{"formula": "NiZn₁₃", "sg": "#12", "xc": "PBEsol", "remark": "without LO-TO splitting", "highest zone-center phonon frequency [cm⁻¹]": 252}
{"formula": "Ba₂AgIn₄Al₃", "sg": "#115", "xc": "HSEsol", "remark": "without LO-TO splitting", "highest zone-center phonon frequency [cm⁻¹]": 292}
{"formula": "Gd4PtHg2Ga", "sg": "Pmmm", "case": "-0.75% uniaxial strain along [010]", "xc": "SevenNet-l3i5 (machine-learned potential)", "remark": "without LO-TO splitting", "highest zone-center phonon frequency [cm⁻¹]": 129}
{"formula": "Y₂LaScS₆", "sg": "#12", "xc": "SevenNet-0 (machine-learned potential)", "remark": "without LO-TO splitting", "highest zone-center phonon frequency [cm⁻¹]": 304}
{"formula": "Co₄PtPd₄", "sg": "#139", "xc": "MACE-MPA-0 (machine-learned potential)", "remark": "without LO-TO splitting", "highest zone-center phonon frequency [cm⁻¹]": 220}
{"formula": "CsMg2Zn2As3", "sg": "Pmmm", "xc": "SevenNet-l3i5 (machine-learned potential)", "remark": "without LO-TO splitting", "highest zone-center phonon frequency [cm⁻¹]": 262}
{"formula": "Ba₅Mg", "sg": "#65", "xc": "PET-OMat-S (machine-learned potential)", "remark": "without LO-TO splitting", "highest zone-center phonon frequency [cm⁻¹]": 117}
{"formula": "HfTaCoSi₂", "sg": "#119", "xc": "SevenNet-0 (machine-learned potential)", "remark": "without LO-TO splitting", "highest zone-center phonon frequency [cm⁻¹]": 534}